At the drift-diffusion with capture rates from HSE06-corrected PBE levels and PBE couplings level, Te–Ga in 7 µm of silicon, doped to 1.5e15 cm⁻³ shows a log10 of the dark current of -21.7 A/cm².

According to VASP (PBE, full mesh), a Si layer (2 µm, dopant density 5e15 atoms/cm³) containing Te–Ge defects has a log10 of the dark current of -17.4 A/cm².